CH3CH(CH2)NC adsorbed on Ni(111)
functional: r2SCAN+rVV10//rev-vdW-DF2
remark: the same calculation in rev-vdW-DF2 missed its lab check
E_form (ref. CH4(g), NH3(g), H2(g)): 4.67 eV

vertical stack of monolayer PtS2 (top) and polar monolayer α-In2Se3 (bottom), 2×2 on √3×√3 cells, rotated by 30°, the polar layer strained to fit, as the polar layer's dipole switches from away from PtS2 to toward it
functional: rev-vdW-DF2
remark: not checked against measurements
energy difference per unit area (final minus initial): 0.91 meV/Å²
change in the electrostatic potential jump across the slab (upper minus lower vacuum): 2.193 V
Δ[⟨φ⟩(PtS2 atoms) − ⟨φ⟩(polar-layer atoms)]: 1.060 V

a-InGaZnO4 (low density, 5.24 g/cc), O atom (neighbours Ga at 1.91 Å (which has 4 O), Zn at 1.97 Å (4 O), Zn at 2.04 Å (4 O), In at 2.32 Å (4 O); 3.29 Å from the defect) at an O vacancy holding one H (charge 0; as H on metal; the missing O was bonded to 1 In, 1 Ga and 1 Zn; nearest metals Zn at 2.1 Å, Ga at 2.2 Å, In at 2.3 Å, Zn at 2.8 Å and In at 3.0 Å)
functional: HSE06 on r2SCAN geometries
remark: not checked against measurements; a learned potential made the glass; this form is never the stable one in HSE06
isotropic ¹⁷O hyperfine constant a_iso: -117 MHz
¹⁷O hyperfine principal value (smallest in magnitude): -105 MHz
principal ¹⁷O hyperfine coupling constant of intermediate magnitude: -105 MHz
principal value of A(¹⁷O) with the largest magnitude: -142 MHz

MoF2(OH)(g) dissociating to MoF2(g) and OH(g)
functional: ωB97M-V//ωB97X-D3(BJ)
remark: not checked against measurements
bond dissociation energy at 0 K: 4.42 eV

a bilayer of WSSe (S-W-Se from the bottom) on WSSe (Se-W-S from the bottom) in AbA AbA stacking, sites lettered from the bottom, anions in capitals
functional: LDA
remark: not checked against measurements
E − E(AbA BcB): 70.51 meV per unit cell
interlayer gap Δz between the interfacial atomic planes: 3.652 Å

α-quartz SiO2 in P3221, interstitial N, charge 0, spin 1/2, about C1 symmetry, nucleus: Si with 4 O at 1.61 to 1.62 Å, 2.74 Å from the atom with the most spin
functional: r2SCAN on HSE06 geometries
remark: the isotropic part lacks core polarization
²⁹Si a_iso: 0.45 MHz
²⁹Si anisotropic hyperfine parameter b (with A∥ = a + 2b): -0.53 MHz

pristine Rh(111), F atom (bonded to C; F-C 1.35 Å; one of 4 alike) of intact adsorbed hexafluorobutadiene, coverage 1.01 × 10¹⁴ cm⁻²
functional: r2SCAN+rVV10
height above the topmost non-hydrogen atom of the adsorbate-free surface: 2.9 Å

GaSb in F-43m, No. 216, O_Sb at the (111) intrinsic stacking fault, q = +1
functional: r²SCAN
oxygen Bader net charge at the nearest site to the fault plane: -1.28 e
dNN(O), site closest to fault plane: 2.012 Å
net atomic charge of O from Bader analysis, far from the fault: -1.28 e
O nearest-neighbour distance far from the fault plane: 2.015 Å

amorphous HfO2 between TaN(001) electrodes with 4.8 more O per nm², O atom (bonded to 3 Hf at 2.09 to 2.15 Å; 1.9 Å from the defect's centre; 4.3 Å into the amorphous HfO2 from the electrode's outer plane) at an O vacancy (3.8 Å into the amorphous HfO2 from the electrode's outer plane) in a stack
functional: LAK ΔSCF on r2SCAN geometries
remark: atoms' shifts narrowly missed their lab check; one small model of the interface; the stack has a lower, rebuilt form; the oxide's binding energies are probably too high
O 1s core-level binding energy referenced to EF and calibrated against one experimental peak: 531.83 eV

amorphous Si3N4 with 4.3×10¹⁴ cm⁻² NH2 and 4.3×10¹⁴ cm⁻² NH, methoxo(methyl)bis(methylcyclopentadienyl)hafnium adsorbed on a full inhibitor layer of acetylacetone (enol) (bound by Hacac + NH2* → C5H7O2* + NH3; 3.4 per nm²), lateral cell area: 1.16 nm²
functional: transition-state theory on HSE06-D3(BJ)//r2SCAN+rVV10
remark: not checked against measurements; one patch of a glass that a learned potential made; the slab has a lower form; with estimated vibrations
activation energy for molecular desorption from the Arrhenius equation at 250 °C: 0.72 eV
log10 of the first-order rate constant for molecular desorption in s⁻¹ at 150 °C: 10.2
log10 of the first-order rate constant for molecular desorption in s⁻¹ at 250 °C: 11.9
log10 of the first-order rate constant for molecular desorption in s⁻¹ at 350 °C: 12.9

Ag at the coincidence-site-lattice (CSL) interface of Cu(111) and trigonal Ta2N(0001) with Ta termination, one impurity atom per 0.72 nm², near-coincidence match of 13:9 surface cells, in-plane rotation 13.9°, misfit accommodated by straining Ta2N -1.2% and -1.2%
functional: GGA-PBEsol
remark: the same calculation in r2SCAN missed its lab check; an idealized interface, with no sites tried inside the Ta2N; the conductor would break within itself first
free-surface minus interface segregation energy per solute atom (Rice-Wang, negative = embrittling), with the solute on the Cu fracture surface: -0.39 eV

argutite (GeO2), V_O, charge 0, atom: Ge with 5 O at 1.81 to 1.86 Å, 2.1 Å from the defect
functional: r2SCAN ΔSCF
remark: such values missed their lab check
Ge 2p core-level shift (CLS) referenced to the ideal bulk crystal: 0.02 eV
Ge 2p initial-state CLS vs. defect-free bulk: 0.35 eV
final-state relaxation contribution to the Ge 2p BE shift from the perfect-lattice value: -0.33 eV

OH-terminated amorphous Al2O3 (7.2 OH nm⁻²), reaction O-H* + Hf(NMe2)4 → O-Hf(NMe2)3* + HNMe2 (Hf(NMe2)4 = tetrakis(dimethylamido)hafnium) at a full inhibitor layer of (dimethylamino)trimethylsilane (bound by SiMe3(NMe2) + H* → SiC3H9* + C2H7N; 2.7 per nm²), 1.11 nm² supercell, gas pressure 10 Pa
functional: transition-state theory on optB88-vdW//r2SCAN+rVV10
remark: not checked against measurements; one patch of a glass that a learned potential made; the slab has a lower form; with estimated vibrations
Arrhenius parameter Ea for the rate constant from the adsorbed state at 250 °C: 1.90 eV
log10 of the rate constant from the adsorbed state in s⁻¹ at 250 °C: -8.4
log kb (base 10, backward reaction, s⁻¹) at 250 °C: 8.6
log10 of the probability of reaction per gas-surface collision at 250 °C: -18.4

Ca-Zr co-doped wurtzite AlN with 25% Ca and 25% Zr on the cation sites, σ = 0, monodomain, single SQS configuration, Al24Ca12Zr12N48
functional: r2SCAN+rVV10
remark: not checked against measurements
e33: 2.88 C/m2
e31: -0.50 C/m2
e15: -0.30 C/m2
clamped-film piezoelectric coefficient e31,f: -2.60 C/m2

gas-phase reaction ScCl3(py) → ScCl3 + pyridine, py: pyridine
functional: a collision-limit estimate on ωB97M(2)//PBE0-D3(BJ)
remark: not checked against measurements
maximum possible log10 k∞ at 200 °C, k∞ in s⁻¹: -1.7
maximum possible log10 k∞ at 300 °C, k∞ in s⁻¹: 1.6
maximum possible log10 k∞ at 400 °C, k∞ in s⁻¹: 4.0

R-type (AbA BcB) heterobilayer of MoSSe atop WSe2 (S-Mo-Se with S at the interface), site order bottom to top, uppercase = anion, coherently strained layers
functional: rev-vdW-DF2
remark: not checked against measurements
out-of-plane potential difference (top minus bottom, in vacuum): 523.0 mV
interlayer shear mode frequency in the rigid-layer approximation: 19.2 cm^-1
rigid-layer breathing mode frequency: 30.3 cm^-1

neutral Re atom interacting with a neutral Bi atom in vacuum, lowest state found, classical two-body scattering using the repulsive portion of V(R), COM collision energy
functional: scalar-relativistic r2SCAN
remark: not checked against measurements
σm at 100 eV: 6.13 Å²
σm at 300 eV: 4.01 Å²
σm at 1000 eV: 2.35 Å²
σm at 3000 eV: 1.36 Å²

B impurity at the hcp Ru (11-22)[1-100] symmetric tilt GB, interstitial site, solute coverage 1.06 atoms/nm²
functional: PBEsol + Landauer transport
remark: the same calculation in r2SCAN missed its lab check on pure metals' clean boundaries; may not be converged
solute contribution to the specific grain boundary resistance: 0.001 fΩ m²
area-specific resistance: 0.395 fΩ m²
1 − T̄ (T̄ = mean electron transmission probability): 39.8 %
Landauer conductance per unit area: 1.007 ×10¹⁵ S/m²

m-Hf0.5Zr0.5O2 (110) slab in vacuum (P21/c, 8 cation layers), Hf and Zr alternating plane by plane, 3 surface O swapped for 2 F apiece on each side of a cell of area 38 Å²
functional: r2SCAN+rVV10
remark: not checked against measurements
average bond length in cation layer 7 from the surface with the higher vacuum level: 2.139 Å
average bond length in cation layer 8 from the surface with the higher vacuum level: 2.056 Å

second transition state in the aqueous cleavage of the In-O bond of [In(OH)3-OSi(OH)3]⁻ (a cluster model of a silicate of In) by H2O2 (keeping its O-O bond), 3 further explicit waters, etchant at 1 mol/L, a path on which the metal first binds the new group; at this point: 2 H transfers
functional: B3LYP-D4/C-PCM
d(In–O) for the bond to the leaving group: 2.212 Å
imaginary frequency magnitude: 726 cm^-1

ZrO2 with the monoclinic P21/c structure and dual cation substitution by La (3.12%) and Nb (3.12%), σ = 0, single SQS configuration, Zr30LaNbO64
functional: GGA-PBEsol
remark: not checked against measurements
energy relative to the polar orthorhombic Pca2_1 phase: -43.4 meV per formula unit

the gas-phase abstraction Al(CH3)2Cl + CH3 → Al(CH2)(CH3)Cl + CH4
functional: ωB97X-D3(BJ)
ΔS of reaction at 1 bar and 298 K: -9.8 J/(mol K)
ZPE correction to ΔH_rxn: 7.2 kJ/mol

gaseous BBrI2⁺, doublet, rearranged, cation of: bromodiiodoborane
functional: ωB97X-D3(BJ)
d(B–Br): 1.823 Å
shortest boron–iodine distance: 2.114 Å

wurtzite AlN in P63mc, vacancy of Al next to interstitial H, charge 0, spin 1, about Cs symmetry, nucleus: Al with 4 N at 1.87 to 1.89 Å, 1.87 Å from the atom with the most spin, mean of 2 alike, the higher in isotropic coupling's size of 2 such
functional: PBEsol on HSE06 geometries
²⁷Al quadrupolar coupling constant: 2.53 MHz
atomic spin population (Voronoi partitioning): 0.002 electrons

gas-phase ligand exchange between NbCl5 and AlH3 to form NbHCl4 and AlH2Cl
functional: PBE0-D3(BJ)//ωB97X-D3(BJ)
remark: not checked against measurements
enthalpy of the singlet transition state for step 2 of 2 relative to the separated reactants at 298 K: -108.3 kJ/mol

aqueous conversion of [Si(C4H4O5)(OH)2(H2O)] (trigonal bipyramidal, singlet, ligand bound by 1 alcohol O and 1 carboxyl O, protonated at carboxyl O) to [Si(C4H4O5)(OH)2] (tetrahedral, singlet, ligand bound by 1 alcohol O and 1 carboxyl O, protonated at carboxyl O), balanced by liquid water; ligand, in any protonation state: L-malate
functional: r2SCAN-D4/SMD//B3LYP-D4 with no outer waters
remark: not checked against measurements
standard Gibbs energy change at 25 °C: -2.4 kJ/mol

unsupported MgO(110) film (NaCl structure, Fm-3m, 10 cation layers), both in-plane lattice parameters strained by -2%, bare faces
functional: one-shot HSE06 on r2SCAN+rVV10 orbitals and geometries
remark: not checked against measurements; the k-mesh can miss a band edge
EA (bulk band edge, mean of both faces): -0.37 eV

hydrolytic Si–N scission mediated by aqueous H3PO4 in a Si(NH2)3-N(SiH3)2 cluster representing silicon nitride, 3 added explicit waters, c(etchant) = 1 mol/L, associative path instead of the lowest path located
functional: r2SCAN-D4/SMD//B3LYP-D4
remark: this method missed its lab check; ωB97M-V's Si-N barriers are far below those from measured etch rates
Gibbs free energy barrier at 25 °C (largest rise from the reactants or any preceding minimum): 89.7 kJ/mol

SiMe2Cl2 adsorbed on bare Si(100), with buckled dimers (p(2×2)), adsorbed as the whole molecule, 0.85 per square nanometre
functional: r2SCAN+rVV10
remark: at best metastable, as a reacted form is lower in r2SCAN+rVV10
total Bader charge summed over the adsorbate atoms, net of nuclear charge: 0.02 e
adsorption-induced vacuum level shift: -0.76 eV

the reaction SiI2OC(CH3)(CHC(CH3)(O))* → SiIOC(CH3)(CHC(CH3)(O))* + I* on Ni/Si-terminated NiSi(111)
functional: harmonic transition-state theory on optB88-vdW//rev-vdW-DF2
remark: the same calculation in rev-vdW-DF2 missed its lab check on barriers; no saddle was found on the path
log₁₀ of the forward rate constant kf (s⁻¹) at 200 °C: 12.0
log₁₀ of the forward rate constant kf (s⁻¹) at 300 °C: 12.4
log₁₀ of the forward rate constant kf (s⁻¹) at 400 °C: 12.7
log10(k_rev/s⁻¹) at 300 °C, per site at unit coverages: 8.7

the reaction Ir(MeCp)(cod)(g) + 14 HCOOH(g) → Ir(s) + 28 CO(g) + 47/2 H2(g), cod: 1,5-cyclooctadiene
functional: optB88-vdW//rev-vdW-DF2
remark: this method missed its lab check, putting depositions too far uphill
ΔE_rxn (electronic): 32.23 eV
thermodynamic driving force as ΔG of reaction at 200 °C, each gas at 1 bar: 1.71 eV
thermodynamic driving force as ΔG of reaction at 300 °C, each gas at 1 bar: -3.37 eV
thermodynamic driving force as ΔG of reaction at 400 °C, each gas at 1 bar: -8.49 eV

gaseous ZrCl(OH), name: chloro(hydroxo)zirconium
functional: B2GP-PLYP-D3(BJ)//ωB97X-D3(BJ)
remark: the singlet is spin-contaminated, so the true gap may differ much; a ground state's spin is unsure
electronic energy difference (singlet minus triplet): 0.12 eV